Task: estimate the AM05 result for a neutral Nb-on-Ta antisite in TaNb2N3 [P-6m2] (24-atom cell).
Answer: N(E) within ~0.4 eV of EF 0.115 states/eV per atom

Task: estimate the DFT-PBE result for rhombohedral CrN2W [R3, rhombohedral].
Answer: N(E) within ~0.4 eV of EF 0.667 states/eV per atom